Compound	Case	Functional	Remark	Result
the reaction SiH2Br* → SiH2* + Br* on Sc/Si-terminated ScSi(010) (axes c < a < b)	-	r2SCAN+rVV10//rev-vdW-DF2	not checked against measurements; a bond is so stretched that an adsorbate may be little more than its pieces	ΔrE for separately adsorbed species -0.82 eV
single Mg_Si substitutional defect in the first atomic layer of C54-TiSi2(131) with mixed Si/Ti termination	shortest axis a, longest axis c, magnesium relaxes out of the lattice site	BEEF-vdW on rescaled rev-vdW-DF2 geometries	the same calculation in rev-vdW-DF2 missed its lab check on pure metals	Mg_Si defect formation energy with chemical potentials from solid Mg and solid Si 0.67 eV; segregation energy relative to the equivalent site 4.6 Å below the surface (negative if this site is favored) -0.92 eV
amorphous multicomponent oxide with In, Ga and Zn cations in a mole ratio of 1:3:6	O atom (neighbours Zn at 1.92 Å (which has 4 O), Zn at 1.97 Å (4 O), Ga at 2.03 Å (5 O), In at 2.23 Å (6 O)), quenched sample no. 5, free of defects, convolved with a 1 eV broadening function, energies calibrated on the observed peak of ZnO	r2SCAN with half a core hole	such values missed their lab check; a learned potential made the glass	X-ray absorption onset E_onset at the O K edge (0.25 Mb criterion) 532.23 eV; absorption-weighted mean photon energy ⟨E⟩ at the O K edge from 528 to 548 eV 538.89 eV; O K-edge NEXAFS peak energy (sole peak) 534.4 eV
an O dangling bond (backed by two Hf) near the interface of amorphous HfO2 on monolayer WS2	1.5 Å into the amorphous HfO2 from interface 2, total charge 0, reaction: O-H → bare O + H on a nearby anion	HISS	one path at one site in one model; not checked against measurements	energy barrier from the initial state to the transition state 0.58 eV; reverse reaction barrier 0.22 eV; reaction energy, ΔE 0.36 eV